DFT results

[r²SCAN] LuZrF7 (P-421m): average volume per atom = 15.1 Å³/atom